Formula, Symmetry, Case, Method, Remark, Calculated electronic band gap [eV], measured
orthorhombic Ba1 Te4 Tm2, "Pnma, orthorhombic", -, hybrid DFT (HSE06), 4f levels left out, 1.4, -
triclinic Ca16 O48 Y1 Zr15, "P-1, triclinic", -, r2SCAN0, -, 1.3, -
monoclinic K2 O3 Th1, "C2/c, monoclinic", -, hybrid DFT (HSE06), -, 5.3, -
monoclinic magnesium pyrovanadate (Mg2V2O7), "C2/m, monoclinic", -, hybrid DFT (HSE06), -, 4.2, -
AgCuInGaTe4, I-4, -, HSE06+D3, -, 1.3, -
Cu2In2SeS3, C2, -, hybrid DFT (HSE06), -, 1.1, "CuInS1.5Se0.5 (alloy, I-42d): band gap 1.3 eV (film, spray pyrolysis)"
HoAg16In15Se16S16, C2, -, HSEsol, 4f levels left out, 1.3, -
monoclinic Ag1 Ta2 Te4, "Pm, monoclinic", -, hybrid DFT (HSE06), -, 0.0, -
orthorhombic O7 Se1 Te2, "Pmn2_1, orthorhombic", -, hybrid DFT (HSE06), -, 4.5, -
Mn3O5(OH), Cm, -, DFT (r2SCAN), -, 0.4, -
Ag2ZnIn2S5, C2221, -, hybrid DFT (HSE06), -, 1.7, -
Mo16Ru48O, P3m1, no spin, DFT (r2SCAN), -, 0.0, -
tetragonal Ba1 Cd1 F1 Sb1, "P4/nmm, tetragonal", -, DD-RSH-CAM with spin-orbit coupling, -, 0.9, -
tetragonal Ag16 B8 Ga7 Sc1 Se32, "I-4, tetragonal", -, hybrid DFT (HSE06), -, 1.9, -
rhombohedral F6 In1 Sc1, "R-3, rhombohedral", -, hybrid DFT (HSE06), -, 8.4, -
triclinic O24 Te1 W7, "P1, triclinic", -, hybrid DFT (HSE06), -, 3.2, -